DFT results

| formula | space group | method | heat of formation [eV atom⁻¹] |
|---|---|---|---|
| GeHfO8Si2 | P3m1 | MACE-MPA-0 (machine-learned potential) | -2.75 |